Q: What does LAK on r²SCAN geometries give for a Zn atom (bonded to 4 O; 2.51 Å from the defect) at interstitial H (charge +1; as a hydroxyl; nearest metals Zn at 2.3 Å, Zn at 2.5 Å, Zn at 2.5 Å, Zn at 2.6 Å and Zn at 2.7 Å) in amorphous Ga-Zn oxide (Ga:Zn = 1:5) (remark: such values missed their lab check; a learned potential made the glass)?
A: The quadrupole coupling C_Q of ⁶⁷Zn is 11.5 MHz.

Q: What does DFT (r2SCAN) give for a Zn atom (with a share of the trapped electrons; neighbours O at 1.87, 2.13 and 2.18 Å; nearest metal Ga at 2.48 Å; 1.41 Å from the defect) at an O vacancy (charge 0; the missing O was bonded to 1 Ga and 2 Zn; nearest metals Zn at 1.4 Å, Ga at 1.7 Å, Zn at 1.9 Å, Ga at 3.1 Å and Ga at 3.4 Å) in a-Ga-Zn-O (cation ratio Ga:Zn = 1:1) (remark: such values missed their lab check; a learned potential made the glass)?
A: The quadrupole coupling C_Q of ⁶⁷Zn is -27.2 MHz and the field-gradient asymmetry η is 0.62.

Task: estimate the HSE06 on r²SCAN geometries result for a Zn atom (bonded to 4 O; 2.85 Å from the defect) at interstitial H (charge -1; as H on metal; nearest metals Zn at 1.7 Å, In at 1.9 Å, In at 2.8 Å, Zn at 2.8 Å and Zn at 2.9 Å) in amorphous In-Zn oxide (In:Zn = 1:5) (remark: such values missed their lab check; a learned potential made the glass; usually not the lowest form at this charge).
Answer: quadrupole coupling C_Q of ⁶⁷Zn -20.6 MHz

Q: What does HSE06 on r²SCAN geometries give for a Zn atom (bonded to 4 O; 3.20 Å from the defect) at an O vacancy with one H 3.9 Å away (charge -1; as H on metal; the missing O was bonded to 1 In and 3 Zn; the metals nearest to the vacant site are In at 1.7 Å, Zn at 1.8 Å, In at 2.4 Å, In at 2.5 Å and Zn at 3.2 Å) in a-In-Zn-O (cation ratio In:Zn = 1:2) (remark: such values missed their lab check; a learned potential made the glass; it may ionize in a larger cell; metals trap two of the electrons, and in HSE06 such forms are almost never as stable as charge +1; includes a lasting rearrangement of the glass)?
A: The quadrupole coupling C_Q of ⁶⁷Zn is -21.5 MHz.

Task: estimate the DFT (r2SCAN) result for a Zn atom (bonded to 4 O; 3.51 Å from the defect) at an O vacancy holding one H (charge +1; as H on metal; the missing O was bonded to 1 Ga and 3 Zn; nearest metals Ga at 1.8 Å, Zn at 2.0 Å, Zn at 2.3 Å, Zn at 3.1 Å and Ga at 3.4 Å) in amorphous Ga-Zn oxide (Ga:Zn = 1:2) (remark: such values missed their lab check; a learned potential made the glass; includes a lasting rearrangement of the glass).
Answer: quadrupole coupling C_Q of ⁶⁷Zn -27.1 MHz and field-gradient asymmetry η 0.83

Q: What does HSE06 on r²SCAN geometries give for a Zn atom (bonded to 4 O; 3.77 Å from the defect) at an O vacancy with one H 3.0 Å away (charge -1; as H on metal; the missing O was bonded to 1 In and 3 Zn; the metals nearest to the vacant site are Zn at 1.4 Å, Zn at 1.5 Å, In at 2.1 Å, Zn at 2.5 Å and Zn at 3.2 Å) in amorphous In-Zn oxide (In:Zn = 1:3) (remark: such values missed their lab check; a learned potential made the glass; it may ionize in a larger cell; metals trap two of the electrons, and in HSE06 such forms are almost never as stable as charge +1)?
A: The quadrupole coupling C_Q of ⁶⁷Zn is 19.0 MHz.